Calculated properties

Ag2MnSnSe4 in I-42m was studied in HSE06, where its max. atomic spin moment m_s equals 4.567 Bohr magnetons. AlGa2NAs2 in I-4m2, no. 119 was studied in r2SCAN, where its CBM effective mass equals 0.07 m_0. Within PBEsol0, MgZn3STe3 in Amm2 is found to have a computed band gap of 2.03 eV. InGa2Rh in I-4m2, no. 119 was studied in HISS, where its volume per atom equals 16.2 Å^3/atom.